Relaxed structures from a DFT study of these cases:
- a layer of atomic H on the Ni/Si-terminated NiSi(010) surface; axes b < a < c, 10.4 H atoms/nm²
- subsurface interstitial H under the Ni/Si-terminated NiSi(010) surface; axes b < a < c
- inward diffusion of H at the Ni/Si-terminated NiSi(010) surface; axes b < a < c
- outward diffusion of H at the Ni/Si-terminated NiSi(010) surface; axes b < a < c
- the transition state for diffusion of H into the Ni/Si-terminated NiSi(010) surface; axes b < a < c

They can include metastable forms, forms that only their symmetry keeps from distorting, and reference structures, such as a clean host or a free molecule. Many lattices were held, and may come from another functional. Learned potentials proposed many of the starting structures, and made any amorphous part.

A slab (6 H, 28 Ni and 28 Si atoms), relaxed in rev-vdW-DF2 with the first 16 atoms held:
62
Lattice="7.6088 0 0 -0.6272 7.5829 0 0 0 23.6" pbc="T T F"
Ni 6.301 1.15 5.5
Ni 0.941 2.583 5.5
Si 3.208 2.787 5.5
Si 6.317 3.427 5.5
Ni 2.183 4.942 5.5
Ni 4.431 6.374 5.5
Si 6.699 6.578 5.5
Si 2.199 7.218 5.5
Si 4.782 0.365 7.181
Si 0.283 1.005 7.181
Ni 2.55 1.209 7.181
Ni 4.799 2.641 7.181
Si 0.664 4.156 7.181
Si 3.774 4.796 7.181
Ni 6.041 5 7.181
Ni 0.681 6.433 7.181
Si 3.193 2.801 8.832
Si 6.332 3.409 8.827
Si 6.684 6.592 8.832
Si 2.214 7.201 8.827
Ni 6.289 1.138 8.872
Ni 0.931 2.572 8.879
Ni 2.171 4.929 8.872
Ni 4.422 6.363 8.879
Si 0.278 0.994 10.543
Ni 2.552 1.206 10.494
Ni 4.8 2.644 10.499
Si 3.769 4.786 10.543
Ni 6.043 4.997 10.494
Ni 0.682 6.436 10.499
Si 4.781 0.365 10.551
Si 0.663 4.156 10.551
Ni 6.307 1.141 12.232
Ni 0.931 2.572 12.212
Si 3.211 2.774 12.189
Si 6.287 3.431 12.194
Ni 2.189 4.932 12.232
Ni 4.422 6.364 12.212
Si 6.701 6.565 12.189
Si 2.169 7.223 12.194
Si 4.688 0.409 13.793
Si 0.57 4.201 13.793
Si 0.326 0.936 13.892
Ni 2.561 1.223 13.915
Ni 4.806 2.653 13.875
Si 3.817 4.728 13.892
Ni 6.052 5.014 13.916
Ni 0.688 6.445 13.875
Ni 6.239 1.053 15.328
Ni 0.894 2.628 15.328
Ni 2.121 4.845 15.328
Ni 4.385 6.42 15.328
Si 3.195 2.78 15.543
Si 6.686 6.572 15.542
Si 6.302 3.331 15.555
Si 2.183 7.122 15.555
H 5.352 0.051 16.347
H 1.234 3.842 16.347
H 2.449 0.094 16.908
H 3.685 2.518 16.937
H 5.94 3.885 16.908
H -0.433 6.309 16.937

A slab (6 H, 28 Ni and 28 Si atoms), relaxed in rev-vdW-DF2 with the first 16 atoms held:
62
Lattice="7.6088 0 0 -0.6272 7.5829 0 0 0 23.6" pbc="T T F"
Ni 6.301 1.15 5.5
Ni 0.941 2.583 5.5
Si 3.208 2.787 5.5
Si 6.317 3.427 5.5
Ni 2.183 4.942 5.5
Ni 4.431 6.374 5.5
Si 6.699 6.578 5.5
Si 2.199 7.218 5.5
Si 4.782 0.365 7.181
Si 0.283 1.005 7.181
Ni 2.55 1.209 7.181
Ni 4.799 2.641 7.181
Si 0.664 4.156 7.181
Si 3.774 4.796 7.181
Ni 6.041 5 7.181
Ni 0.681 6.433 7.181
Si 3.196 2.797 8.833
Si 6.323 3.412 8.831
Si 6.683 6.587 8.831
Si 2.21 7.205 8.833
Ni 6.29 1.14 8.875
Ni 0.931 2.573 8.882
Ni 2.171 4.93 8.877
Ni 4.418 6.363 8.879
Si 4.768 0.368 10.537
Si 0.285 0.993 10.54
Ni 2.555 1.21 10.509
Ni 4.798 2.645 10.512
Si 0.648 4.161 10.54
Si 3.769 4.771 10.544
Ni 6.039 4.999 10.498
Ni 0.683 6.439 10.507
Ni 6.301 1.148 12.206
Ni 0.942 2.582 12.202
Si 3.222 2.764 12.222
Si 6.276 3.441 12.209
Ni 2.178 4.923 12.219
Ni 4.419 6.362 12.19
Si 6.684 6.553 12.184
Si 2.183 7.22 12.212
Si 4.763 0.376 13.848
Si 0.338 0.951 13.808
Si 0.566 4.173 13.827
Ni 4.803 2.646 13.931
Si 3.777 4.75 13.907
Ni 6.029 5.027 13.931
Ni 0.66 6.43 13.871
Ni 2.581 1.203 13.964
Ni 6.369 1.144 15.342
Ni 0.854 2.587 15.435
Ni 2.094 4.829 15.39
Ni 4.376 6.376 15.411
Si 2.23 7.104 15.511
Si 3.168 2.754 15.6
Si 6.269 3.424 15.571
Si 6.635 6.607 15.566
H -0.068 1.542 16.396
H 1.328 3.761 16.46
H 3.544 7.195 16.574
H -0.389 6.331 16.924
H 3.717 2.534 16.98
H 5.965 3.899 16.962

A slab (6 H, 28 Ni and 28 Si atoms), relaxed in rev-vdW-DF2 with the first 16 atoms held:
62
Lattice="7.6088 0 0 -0.6272 7.5829 0 0 0 23.6" pbc="T T F"
Ni 6.301 1.15 5.5
Ni 0.941 2.583 5.5
Si 3.208 2.787 5.5
Si 6.317 3.427 5.5
Ni 2.183 4.942 5.5
Ni 4.431 6.374 5.5
Si 6.699 6.578 5.5
Si 2.199 7.218 5.5
Si 4.782 0.365 7.181
Si 0.283 1.005 7.181
Ni 2.55 1.209 7.181
Ni 4.799 2.641 7.181
Si 0.664 4.156 7.181
Si 3.774 4.796 7.181
Ni 6.041 5 7.181
Ni 0.681 6.433 7.181
Si 3.189 2.796 8.831
Si 6.33 3.413 8.833
Si 6.682 6.59 8.835
Si 2.212 7.207 8.831
Ni 6.287 1.137 8.871
Ni 0.929 2.572 8.879
Ni 2.173 4.933 8.873
Ni 4.421 6.363 8.875
Si 0.277 0.991 10.542
Ni 2.55 1.203 10.506
Ni 4.797 2.638 10.492
Si 0.664 4.157 10.547
Si 3.781 4.793 10.54
Ni 6.048 5.001 10.51
Ni 0.681 6.439 10.501
Si 4.772 0.351 10.557
Ni 6.295 1.136 12.21
Ni 0.934 2.571 12.21
Si 3.214 2.769 12.188
Si 6.306 3.418 12.183
Ni 2.192 4.931 12.205
Ni 4.421 6.368 12.243
Si 6.71 6.584 12.206
Si 2.161 7.216 12.21
Si 0.607 4.216 13.793
Si 4.678 0.41 13.852
Si 0.302 0.934 13.896
Ni 2.537 1.22 13.897
Ni 4.823 2.65 13.855
Si 3.83 4.706 13.858
Ni 6.091 5.012 13.872
Ni 0.672 6.459 13.919
Ni 6.262 1.085 15.302
Ni 0.931 2.628 15.313
Ni 2.162 4.831 15.345
Ni 4.364 6.345 15.296
Si 3.227 2.764 15.534
Si 6.347 3.344 15.507
Si 2.232 7.128 15.553
Si 6.533 6.562 15.695
H 1.202 3.843 16.327
H 5.048 6.109 16.67
H 2.485 0.101 16.903
H 3.74 2.463 16.915
H 5.978 3.874 16.866
H -0.297 6.297 16.946

A slab (6 H, 28 Ni and 28 Si atoms), relaxed in rev-vdW-DF2 with the first 16 atoms held:
62
Lattice="7.6088 0 0 -0.6272 7.5829 0 0 0 23.6" pbc="T T F"
Ni 6.301 1.15 5.5
Ni 0.941 2.583 5.5
Si 3.208 2.787 5.5
Si 6.317 3.427 5.5
Ni 2.183 4.942 5.5
Ni 4.431 6.374 5.5
Si 6.699 6.578 5.5
Si 2.199 7.218 5.5
Si 4.782 0.365 7.181
Si 0.283 1.005 7.181
Ni 2.55 1.209 7.181
Ni 4.799 2.641 7.181
Si 0.664 4.156 7.181
Si 3.774 4.796 7.181
Ni 6.041 5 7.181
Ni 0.681 6.433 7.181
Si 3.191 2.799 8.832
Si 6.328 3.411 8.829
Si 6.684 6.59 8.828
Si 2.215 7.204 8.83
Ni 6.289 1.138 8.875
Ni 0.93 2.573 8.883
Ni 2.173 4.932 8.876
Ni 4.421 6.361 8.873
Si 4.769 0.355 10.547
Si 0.28 0.994 10.542
Ni 2.554 1.204 10.503
Ni 4.796 2.638 10.494
Si 0.66 4.167 10.541
Si 3.771 4.788 10.55
Ni 6.041 5.005 10.494
Ni 0.684 6.442 10.505
Ni 6.296 1.14 12.209
Ni 0.94 2.582 12.196
Si 3.223 2.757 12.196
Si 6.284 3.427 12.179
Ni 2.184 4.93 12.233
Ni 4.414 6.372 12.227
Si 6.694 6.563 12.193
Si 2.192 7.224 12.214
Si 0.341 0.947 13.804
Si 0.556 4.201 13.795
Si 4.729 0.387 13.901
Ni 2.568 1.218 13.922
Ni 4.819 2.632 13.897
Si 3.815 4.698 13.866
Ni 6.042 5.016 13.876
Ni 0.678 6.459 13.909
Ni 6.37 1.141 15.333
Ni 2.117 4.819 15.318
Ni 4.348 6.317 15.313
Ni 0.866 2.61 15.374
Si 6.28 3.429 15.526
Si 6.612 6.581 15.538
Si 3.176 2.754 15.567
Si 2.202 7.112 15.58
H -0.034 1.554 16.342
H 1.316 3.797 16.388
H 2.468 0.065 16.941
H 3.716 2.499 16.944
H 5.961 3.896 16.917
H -0.484 6.242 16.914

A slab (6 H, 28 Ni and 28 Si atoms), relaxed in rev-vdW-DF2 with the first 16 atoms held:
62
Lattice="7.6088 0 0 -0.6272 7.5829 0 0 0 23.6" pbc="T T F"
Ni 6.301 1.15 5.5
Ni 0.941 2.583 5.5
Si 3.208 2.787 5.5
Si 6.317 3.427 5.5
Ni 2.183 4.942 5.5
Ni 4.431 6.374 5.5
Si 6.699 6.578 5.5
Si 2.199 7.218 5.5
Si 4.782 0.365 7.181
Si 0.283 1.005 7.181
Ni 2.55 1.209 7.181
Ni 4.799 2.641 7.181
Si 0.664 4.156 7.181
Si 3.774 4.796 7.181
Ni 6.041 5 7.181
Ni 0.681 6.433 7.181
Si 3.197 2.799 8.832
Si 6.326 3.41 8.829
Si 6.687 6.591 8.834
Si 2.214 7.204 8.832
Ni 6.288 1.138 8.873
Ni 0.933 2.573 8.876
Ni 2.173 4.932 8.877
Ni 4.422 6.362 8.875
Si 4.773 0.363 10.547
Si 0.281 0.986 10.535
Ni 2.554 1.205 10.5
Ni 4.799 2.644 10.506
Si 0.657 4.159 10.539
Si 3.77 4.789 10.546
Ni 6.043 5.002 10.499
Ni 0.683 6.438 10.514
Ni 6.315 1.141 12.22
Ni 0.938 2.561 12.191
Si 3.206 2.761 12.193
Si 6.298 3.429 12.187
Ni 2.17 4.948 12.222
Ni 4.425 6.37 12.215
Si 6.705 6.574 12.204
Si 2.165 7.237 12.222
Si 4.715 0.415 13.81
Si 0.588 4.181 13.768
Si 3.817 4.705 13.824
Si 0.311 0.979 13.914
Ni 4.808 2.661 13.865
Ni 6.07 5.017 13.905
Ni 0.655 6.462 13.937
Ni 2.554 1.213 13.962
Ni 6.227 1.123 15.303
Ni 4.319 6.337 15.255
Ni 0.914 2.663 15.354
Ni 2.167 4.868 15.356
Si 3.219 2.81 15.538
Si 6.321 3.382 15.542
H 1.058 6.041 15.567
Si 6.512 6.644 15.562
Si 2.331 7.248 15.665
H 1.227 3.911 16.354
H 3.716 2.541 16.933
H 5.937 3.904 16.903
H 7.076 6.334 16.927
H 2.484 0.131 17.012

A slab (6 H, 28 Ni and 28 Si atoms), relaxed in rev-vdW-DF2 with the first 16 atoms held:
62
Lattice="7.6088 0 0 -0.6272 7.5829 0 0 0 23.6" pbc="T T F"
Ni 6.301 1.15 5.5
Ni 0.941 2.583 5.5
Si 3.208 2.787 5.5
Si 6.317 3.427 5.5
Ni 2.183 4.942 5.5
Ni 4.431 6.374 5.5
Si 6.699 6.578 5.5
Si 2.199 7.218 5.5
Si 4.782 0.365 7.181
Si 0.283 1.005 7.181
Ni 2.55 1.209 7.181
Ni 4.799 2.641 7.181
Si 0.664 4.156 7.181
Si 3.774 4.796 7.181
Ni 6.041 5 7.181
Ni 0.681 6.433 7.181
Si 3.195 2.8 8.832
Si 6.329 3.414 8.83
Si 6.687 6.589 8.835
Si 2.213 7.2 8.829
Ni 6.288 1.138 8.875
Ni 0.932 2.574 8.878
Ni 2.174 4.931 8.878
Ni 4.423 6.359 8.873
Si 4.762 0.349 10.544
Si 0.283 0.988 10.533
Ni 2.553 1.205 10.495
Ni 4.798 2.64 10.497
Si 0.66 4.164 10.542
Si 3.776 4.79 10.548
Ni 6.047 5.003 10.506
Ni 0.683 6.439 10.515
Ni 6.281 1.144 12.182
Ni 0.939 2.577 12.191
Si 3.214 2.745 12.192
Si 6.292 3.43 12.193
Ni 2.184 4.938 12.23
Ni 4.428 6.362 12.234
Si 6.709 6.583 12.217
Si 2.182 7.232 12.213
Si 0.253 1.018 13.835
Si 0.589 4.212 13.787
Si 3.833 4.674 13.834
Si 4.709 0.389 13.859
Ni 4.818 2.624 13.875
Ni 6.076 5.005 13.915
Ni 0.679 6.478 13.943
Ni 2.558 1.223 13.955
H 1.78 0.16 14.938
Ni 6.269 1.072 15.331
Ni 0.9 2.655 15.341
Ni 2.162 4.822 15.325
Ni 4.382 6.306 15.265
Si 3.222 2.791 15.549
Si 6.31 3.351 15.552
Si 6.597 6.585 15.591
Si 2.365 6.989 15.849
H 1.209 3.902 16.346
H 3.705 2.516 16.945
H 5.917 3.848 16.919
H -0.446 6.25 16.948
H 2.563 0.12 17.099

A slab (6 H, 28 Ni and 28 Si atoms), relaxed in rev-vdW-DF2 with the first 16 atoms held:
62
Lattice="7.6088 0 0 -0.6272 7.5829 0 0 0 23.6" pbc="T T F"
Ni 6.301 1.15 5.5
Ni 0.941 2.583 5.5
Si 3.208 2.787 5.5
Si 6.317 3.427 5.5
Ni 2.183 4.942 5.5
Ni 4.431 6.374 5.5
Si 6.699 6.578 5.5
Si 2.199 7.218 5.5
Si 4.782 0.365 7.181
Si 0.283 1.005 7.181
Ni 2.55 1.209 7.181
Ni 4.799 2.641 7.181
Si 0.664 4.156 7.181
Si 3.774 4.796 7.181
Ni 6.041 5 7.181
Ni 0.681 6.433 7.181
Si 3.192 2.796 8.831
Si 6.33 3.413 8.828
Si 6.688 6.591 8.835
Si 2.21 7.205 8.835
Ni 6.291 1.14 8.87
Ni 0.931 2.572 8.881
Ni 2.17 4.931 8.874
Ni 4.423 6.362 8.877
Si 4.771 0.369 10.536
Si 0.28 0.992 10.542
Ni 2.552 1.207 10.508
Ni 4.801 2.644 10.498
Si 0.658 4.16 10.546
Si 3.766 4.77 10.534
Ni 6.044 4.999 10.499
Ni 0.683 6.44 10.516
Ni 6.303 1.148 12.221
Ni 0.934 2.573 12.206
Si 3.213 2.767 12.196
Si 6.271 3.427 12.2
Ni 2.178 4.946 12.228
Ni 4.434 6.343 12.167
Si 6.706 6.576 12.206
Si 2.184 7.243 12.223
Si 4.784 0.312 13.797
Si 0.555 4.218 13.762
Si 0.326 0.97 13.896
Ni 4.796 2.64 13.928
Si 3.814 4.724 13.852
Ni 6.045 5.011 13.911
Ni 0.672 6.48 13.913
Ni 2.577 1.229 13.971
H 3.902 1.651 14.898
Ni 6.273 1.081 15.317
Ni 0.897 2.67 15.337
Ni 2.099 4.903 15.292
Ni 4.32 6.339 15.334
Si 6.328 3.372 15.553
Si 6.605 6.593 15.569
Si 2.173 7.126 15.636
Si 3.125 2.976 15.687
H 1.116 3.956 16.309
H 5.955 3.864 16.927
H -0.493 6.249 16.945
H 2.421 0.146 16.965
H 3.699 2.639 17.029

A slab (6 H, 28 Ni and 28 Si atoms), relaxed in rev-vdW-DF2 with the first 16 atoms held:
62
Lattice="7.6088 0 0 -0.6272 7.5829 0 0 0 23.6" pbc="T T F"
Ni 6.301 1.15 5.5
Ni 0.941 2.583 5.5
Si 3.208 2.787 5.5
Si 6.317 3.427 5.5
Ni 2.183 4.942 5.5
Ni 4.431 6.374 5.5
Si 6.699 6.578 5.5
Si 2.199 7.218 5.5
Si 4.782 0.365 7.181
Si 0.283 1.005 7.181
Ni 2.55 1.209 7.181
Ni 4.799 2.641 7.181
Si 0.664 4.156 7.181
Si 3.774 4.796 7.181
Ni 6.041 5 7.181
Ni 0.681 6.433 7.181
Si 3.194 2.797 8.834
Si 6.329 3.413 8.828
Si 6.687 6.591 8.836
Si 2.211 7.201 8.828
Ni 6.296 1.14 8.869
Ni 0.931 2.574 8.882
Ni 2.171 4.93 8.88
Ni 4.42 6.36 8.874
Si 4.811 0.367 10.538
Ni 2.557 1.207 10.497
Ni 4.802 2.643 10.503
Ni 6.035 5.001 10.499
Ni 0.676 6.436 10.521
Si 0.279 0.996 10.554
Si 0.652 4.156 10.552
Si 3.767 4.777 10.551
Si 2.282 7.188 12.117
Ni 6.299 1.143 12.236
Ni 0.916 2.585 12.219
Si 3.205 2.762 12.194
Si 6.279 3.435 12.201
Ni 2.168 4.927 12.242
Ni 4.427 6.358 12.234
Si 6.678 6.56 12.203
H 1.564 0.233 13.11
Si 0.564 4.208 13.814
Si 4.691 0.392 13.885
Ni 2.528 1.235 13.949
Ni 4.8 2.64 13.887
Si 3.813 4.698 13.872
Ni 6.05 5.014 13.921
Ni 0.632 6.465 13.95
Si 0.18 1.05 13.997
Ni 2.132 4.857 15.343
Ni 4.315 6.327 15.323
Ni 6.166 1.09 15.431
Ni 0.901 2.673 15.386
Si 3.205 2.79 15.567
Si 6.291 3.373 15.567
Si 6.572 6.607 15.591
Si 2.191 7.134 15.636
H 1.187 3.929 16.369
H 5.915 3.893 16.931
H 2.461 0.123 16.983
H 3.695 2.494 16.957
H -0.492 6.287 16.959

A slab (6 H, 28 Ni and 28 Si atoms), relaxed in rev-vdW-DF2 with the first 16 atoms held:
62
Lattice="7.6088 0 0 -0.6272 7.5829 0 0 0 23.6" pbc="T T F"
Ni 6.301 1.15 5.5
Ni 0.941 2.583 5.5
Si 3.208 2.787 5.5
Si 6.317 3.427 5.5
Ni 2.183 4.942 5.5
Ni 4.431 6.374 5.5
Si 6.699 6.578 5.5
Si 2.199 7.218 5.5
Si 4.782 0.365 7.181
Si 0.283 1.005 7.181
Ni 2.55 1.209 7.181
Ni 4.799 2.641 7.181
Si 0.664 4.156 7.181
Si 3.774 4.796 7.181
Ni 6.041 5 7.181
Ni 0.681 6.433 7.181
Si 3.192 2.798 8.83
Si 6.325 3.411 8.832
Si 6.69 6.591 8.838
Si 2.207 7.206 8.835
Ni 6.286 1.139 8.878
Ni 0.931 2.573 8.878
Ni 2.178 4.934 8.879
Ni 4.425 6.355 8.866
Si 4.769 0.333 10.531
Si 0.282 0.991 10.539
Ni 2.555 1.214 10.512
Ni 4.788 2.641 10.511
Si 0.671 4.166 10.532
Ni 6.038 5.003 10.504
Ni 0.684 6.445 10.523
Si 3.768 4.802 10.561
Ni 6.321 1.142 12.236
H 5.013 2.146 12.224
Ni 0.9 2.573 12.221
Si 3.124 2.812 12.205
Si 6.39 3.505 12.202
Ni 2.169 4.962 12.235
Ni 4.427 6.387 12.237
Si 6.708 6.575 12.224
Si 2.188 7.249 12.227
Si 0.604 4.22 13.845
Si 4.691 0.362 13.924
Si 0.324 0.957 13.927
Ni 2.559 1.233 13.939
Ni 4.797 2.639 13.882
Si 3.819 4.72 13.866
Ni 6.062 5.004 13.923
Ni 0.687 6.467 13.926
Ni 6.262 1.089 15.333
Ni 4.346 6.31 15.349
Ni 0.911 2.644 15.371
Ni 2.162 4.842 15.373
Si 3.21 2.779 15.573
Si 6.316 3.359 15.557
Si 6.618 6.597 15.578
Si 2.197 7.129 15.613
H 1.207 3.884 16.372
H 3.732 2.476 16.95
H 5.925 3.859 16.924
H 2.455 0.119 16.957
H -0.469 6.264 16.952

A slab (6 H, 28 Ni and 28 Si atoms), relaxed in rev-vdW-DF2 with the first 16 atoms held:
62
Lattice="7.6088 0 0 -0.6272 7.5829 0 0 0 23.6" pbc="T T F"
Ni 6.301 1.15 5.5
Ni 0.941 2.583 5.5
Si 3.208 2.787 5.5
Si 6.317 3.427 5.5
Ni 2.183 4.942 5.5
Ni 4.431 6.374 5.5
Si 6.699 6.578 5.5
Si 2.199 7.218 5.5
Si 4.782 0.365 7.181
Si 0.283 1.005 7.181
Ni 2.55 1.209 7.181
Ni 4.799 2.641 7.181
Si 0.664 4.156 7.181
Si 3.774 4.796 7.181
Ni 6.041 5 7.181
Ni 0.681 6.433 7.181
Si 3.193 2.793 8.836
Si 6.33 3.416 8.833
Si 6.689 6.588 8.836
Si 2.211 7.202 8.831
Ni 6.283 1.14 8.866
Ni 0.932 2.568 8.886
Ni 2.173 4.931 8.875
Ni 4.424 6.368 8.876
Si 0.253 0.986 10.531
Ni 2.551 1.191 10.517
Ni 4.804 2.635 10.499
Si 0.659 4.163 10.542
Si 3.782 4.804 10.528
Ni 6.053 5.005 10.512
Ni 0.69 6.442 10.521
Si 4.789 0.353 10.567
Ni 6.317 1.145 12.239
H 2.088 1.404 12.241
Ni 0.94 2.595 12.218
Si 3.292 2.877 12.194
Si 6.296 3.432 12.208
Ni 2.189 4.903 12.243
Ni 4.444 6.35 12.237
Si 6.718 6.585 12.223
Si 2.232 7.141 12.227
Si 0.584 4.216 13.826
Si 4.717 0.386 13.873
Si 0.287 0.943 13.949
Ni 2.553 1.205 13.936
Ni 4.809 2.634 13.89
Si 3.835 4.716 13.916
Ni 6.069 5.012 13.925
Ni 0.687 6.465 13.929
Ni 4.341 6.347 15.339
Ni 6.243 1.081 15.363
Ni 0.912 2.637 15.353
Ni 2.144 4.844 15.365
Si 3.211 2.773 15.563
Si 6.315 3.354 15.556
Si 6.613 6.588 15.591
Si 2.199 7.131 15.617
H 1.202 3.87 16.359
H 5.932 3.863 16.921
H 2.442 0.123 16.956
H 3.708 2.483 16.951
H -0.465 6.25 16.959

A slab (6 H, 28 Ni and 28 Si atoms), relaxed in rev-vdW-DF2 with the first 16 atoms held:
62
Lattice="7.6088 0 0 -0.6272 7.5829 0 0 0 23.6" pbc="T T F"
Ni 6.301 1.15 5.5
Ni 0.941 2.583 5.5
Si 3.208 2.787 5.5
Si 6.317 3.427 5.5
Ni 2.183 4.942 5.5
Ni 4.431 6.374 5.5
Si 6.699 6.578 5.5
Si 2.199 7.218 5.5
Si 4.782 0.365 7.181
Si 0.283 1.005 7.181
Ni 2.55 1.209 7.181
Ni 4.799 2.641 7.181
Si 0.664 4.156 7.181
Si 3.774 4.796 7.181
Ni 6.041 5 7.181
Ni 0.681 6.433 7.181
Si 3.194 2.778 8.826
Si 6.333 3.42 8.834
Si 6.678 6.597 8.832
Si 2.212 7.204 8.838
Ni 6.288 1.147 8.867
Ni 0.931 2.575 8.882
Ni 2.17 4.929 8.877
Ni 4.419 6.364 8.886
Si 4.791 0.381 10.55
Ni 2.544 1.212 10.504
Ni 4.816 2.636 10.513
Si 3.808 4.703 10.481
Ni 6.052 5.014 10.521
Ni 0.661 6.449 10.506
Si 0.258 1.012 10.553
Si 0.658 4.16 10.553
H 3.054 6.097 11.506
Ni 6.293 1.147 12.249
Ni 0.934 2.579 12.228
Si 3.217 2.775 12.214
Si 6.3 3.437 12.219
Ni 2.179 4.954 12.245
Ni 4.45 6.393 12.25
Si 6.713 6.591 12.234
Si 1.997 7.351 12.273
Si 0.583 4.219 13.82
Si 4.68 0.414 13.884
Si 0.293 0.981 13.942
Ni 4.808 2.657 13.901
Si 3.824 4.706 13.906
Ni 6.063 5.021 13.931
Ni 2.539 1.263 13.992
Ni 0.661 6.476 13.963
Ni 4.325 6.354 15.32
Ni 6.238 1.101 15.352
Ni 0.9 2.669 15.377
Ni 2.135 4.871 15.366
Si 3.208 2.813 15.593
Si 6.307 3.373 15.572
Si 6.588 6.613 15.604
Si 2.191 7.158 15.64
H 1.172 3.916 16.363
H 5.922 3.892 16.933
H 2.469 0.123 17
H 3.71 2.539 16.982
H -0.503 6.281 16.98

A slab (6 H, 28 Ni and 28 Si atoms), relaxed in rev-vdW-DF2 with the first 16 atoms held:
62
Lattice="7.6088 0 0 -0.6272 7.5829 0 0 0 23.6" pbc="T T F"
Ni 6.301 1.15 5.5
Ni 0.941 2.583 5.5
Si 3.208 2.787 5.5
Si 6.317 3.427 5.5
Ni 2.183 4.942 5.5
Ni 4.431 6.374 5.5
Si 6.699 6.578 5.5
Si 2.199 7.218 5.5
Si 4.782 0.365 7.181
Si 0.283 1.005 7.181
Ni 2.55 1.209 7.181
Ni 4.799 2.641 7.181
Si 0.664 4.156 7.181
Si 3.774 4.796 7.181
Ni 6.041 5 7.181
Ni 0.681 6.433 7.181
Si 3.196 2.797 8.837
Si 6.33 3.409 8.825
Si 6.687 6.597 8.83
Si 2.213 7.202 8.831
Ni 6.288 1.138 8.87
Ni 0.932 2.571 8.881
Ni 2.174 4.931 8.878
Ni 4.422 6.364 8.875
Si 0.277 0.987 10.539
Ni 2.551 1.2 10.502
Ni 4.804 2.64 10.506
Si 0.664 4.157 10.544
Si 3.773 4.791 10.549
Ni 6.044 5.013 10.484
Ni 0.678 6.436 10.513
Si 4.777 0.36 10.554
Ni 6.315 1.139 12.232
Ni 0.933 2.561 12.2
Si 3.206 2.763 12.184
Si 6.293 3.456 12.164
Ni 2.183 4.932 12.228
Ni 4.426 6.373 12.232
Si 6.703 6.554 12.221
Si 2.175 7.225 12.205
H 6.179 1.791 13.78
Si 0.583 4.178 13.79
Si 4.634 0.318 13.913
Si 0.39 0.906 13.915
Ni 2.576 1.229 13.936
Ni 4.779 2.636 13.892
Si 3.813 4.715 13.864
Ni 6.057 4.974 13.928
Ni 0.694 6.425 13.913
Ni 6.269 1.09 15.3
Ni 2.137 4.822 15.344
Ni 0.895 2.633 15.358
Ni 4.338 6.299 15.357
Si 3.194 2.775 15.58
Si 6.312 3.378 15.603
Si 6.612 6.583 15.555
Si 2.182 7.098 15.615
H 1.17 3.878 16.348
H -0.471 6.312 16.94
H 2.445 0.102 16.953
H 3.701 2.47 16.962
H 5.918 3.864 16.973

A slab (6 H, 28 Ni and 28 Si atoms), relaxed in rev-vdW-DF2 with the first 16 atoms held:
62
Lattice="7.6088 0 0 -0.6272 7.5829 0 0 0 23.6" pbc="T T F"
Ni 6.301 1.15 5.5
Ni 0.941 2.583 5.5
Si 3.208 2.787 5.5
Si 6.317 3.427 5.5
Ni 2.183 4.942 5.5
Ni 4.431 6.374 5.5
Si 6.699 6.578 5.5
Si 2.199 7.218 5.5
Si 4.782 0.365 7.181
Si 0.283 1.005 7.181
Ni 2.55 1.209 7.181
Ni 4.799 2.641 7.181
Si 0.664 4.156 7.181
Si 3.774 4.796 7.181
Ni 6.041 5 7.181
Ni 0.681 6.433 7.181
Si 3.193 2.797 8.834
Si 6.33 3.412 8.829
Si 6.688 6.594 8.833
Si 2.211 7.201 8.831
Ni 6.289 1.139 8.87
Ni 0.929 2.571 8.883
Ni 2.172 4.931 8.875
Ni 4.425 6.364 8.87
Si 4.772 0.362 10.544
Si 0.266 0.989 10.548
Ni 2.547 1.203 10.499
Ni 4.802 2.642 10.501
Si 0.655 4.165 10.542
Si 3.779 4.786 10.534
Ni 6.047 5.005 10.497
Ni 0.679 6.441 10.516
Ni 6.281 1.145 12.232
Ni 0.94 2.575 12.186
Si 3.218 2.767 12.184
Si 6.277 3.431 12.205
Ni 2.201 4.941 12.217
Ni 4.421 6.359 12.211
Si 6.689 6.567 12.211
Si 2.181 7.232 12.205
Si 0.586 4.223 13.738
Si 0.326 0.961 13.849
Si 4.708 0.366 13.851
Ni 2.562 1.238 13.913
Ni 4.777 2.644 13.898
Si 3.812 4.734 13.882
Ni 0.673 6.476 13.897
Ni 6.057 4.991 13.952
Ni 6.304 1.115 15.317
Ni 0.864 2.645 15.312
Ni 2.093 4.892 15.308
Ni 4.344 6.355 15.333
H 5.165 2.255 15.527
Si 3.088 2.841 15.536
Si 6.423 3.464 15.64
Si 6.623 6.625 15.551
Si 2.198 7.164 15.582
H 1.22 3.864 16.33
H 2.462 0.159 16.927
H 3.625 2.597 16.917
H -0.468 6.313 16.934
H 5.952 3.885 17.002

A slab (6 H, 28 Ni and 28 Si atoms), relaxed in rev-vdW-DF2 with the first 16 atoms held:
62
Lattice="7.6088 0 0 -0.6272 7.5829 0 0 0 23.6" pbc="T T F"
Ni 6.301 1.15 5.5
Ni 0.941 2.583 5.5
Si 3.208 2.787 5.5
Si 6.317 3.427 5.5
Ni 2.183 4.942 5.5
Ni 4.431 6.374 5.5
Si 6.699 6.578 5.5
Si 2.199 7.218 5.5
Si 4.782 0.365 7.181
Si 0.283 1.005 7.181
Ni 2.55 1.209 7.181
Ni 4.799 2.641 7.181
Si 0.664 4.156 7.181
Si 3.774 4.796 7.181
Ni 6.041 5 7.181
Ni 0.681 6.433 7.181
Si 3.196 2.793 8.836
Si 6.329 3.411 8.827
Si 6.686 6.587 8.837
Si 2.211 7.207 8.837
Ni 6.29 1.139 8.871
Ni 0.933 2.577 8.882
Ni 2.165 4.932 8.87
Ni 4.424 6.359 8.88
Si 4.773 0.366 10.543
Si 0.281 1.004 10.529
Ni 2.557 1.206 10.514
Ni 4.81 2.646 10.509
Si 3.752 4.781 10.527
Ni 6.046 4.988 10.512
Ni 0.683 6.43 10.515
Si 0.674 4.151 10.564
Ni 6.299 1.105 12.242
Ni 0.958 2.554 12.218
Si 3.232 2.773 12.205
Si 6.349 3.339 12.205
Ni 2.206 4.945 12.236
H 5.567 5.202 12.245
Ni 4.425 6.389 12.231
Si 6.778 6.68 12.22
Si 2.179 7.236 12.228
Si 0.608 4.199 13.8
Si 4.698 0.399 13.898
Si 0.324 0.963 13.946
Ni 2.558 1.229 13.938
Ni 4.82 2.645 13.893
Si 3.798 4.69 13.913
Ni 6.067 4.984 13.921
Ni 0.679 6.452 13.929
Ni 6.262 1.079 15.347
Ni 4.344 6.328 15.319
Ni 0.909 2.649 15.37
Ni 2.13 4.846 15.379
Si 3.209 2.77 15.573
Si 6.319 3.347 15.57
Si 6.616 6.587 15.581
Si 2.2 7.136 15.603
H 1.192 3.873 16.381
H 5.925 3.877 16.924
H 2.46 0.109 16.955
H 3.718 2.485 16.958
H -0.479 6.247 16.957
